Simulation summary

Q: What does PBEsol give for Mg2RuIn [P63/mmc]?
A: The density of states within about 0.4 eV of the Fermi level is 0.533 states/eV per atom.

Q: What does r²SCAN give for the (0001) surface of Co7Ni2 [P-31m] (12.0 Å film)?
A: The net magnetic moment is 1.58 μB/atom.

Q: What does r²SCAN give for tristrontium dibismuthide (Sr3Bi2) [P-3m1, No. 164]?
A: The formation energy is -1.10 eV/atom.

Q: What does PBEsol give for the point defect Ba_{Rb} in RbLaMo2O8 [P4/nnc, No. 126] (on 1 of 4 sublattice sites)?
A: The substitution energy is -0.97 eV.

Task: estimate the r²SCAN result for Rh2Ga2Ge [C2/m, No. 12].
Answer: density of states within about 0.4 eV of the Fermi level 0.470 states/eV per atom

Q: What does rVV10 give for the (110) surface of RbIn4I5 [I4/m] (7.7 Å film)?
A: The electron affinity is 3.00 eV.

Q: What does HISS give for the point defect W_{Zr} (site 1 of 4) in HfZr4MoN6 [P3m1, No. 156] (on 1 of 16 sublattice sites)?
A: The density of states within about 0.4 eV of the Fermi level is 0.205 states/eV per atom.

Task: estimate the PBEsol result for Nb5V [C2/m, No. 12].
Answer: lowest optical phonon at the zone centre (negative if imaginary) 119.2 cm⁻¹